Calculated properties

Crystal	Case	Functional	Remark	Surface energy (mean of both faces) [J/m²]	Energy with respect to the bulk monoclinic (P21/c) phase [meV per cation]	abs. face-to-face vacuum-level offset [eV]
substrate-free ZrO₂ film 5 cation layers thick, cut parallel to the (1̄11) plane of the monoclinic P21/c crystal	bare 1×2 slab	LDA on r²SCAN+rVV10 geometries	not checked against measurements	1.3	358.3	0.00